Computed values

According to r²SCAN, Mo2WRu3Ni6 (C2/m) (under biaxial strain of -3.6% in the (001) plane) has a maximum distance from Ru to its first-shell neighbors of 2.628 angstrom and a lattice strain Δd/d0 of the (001) planes of 2.561 %.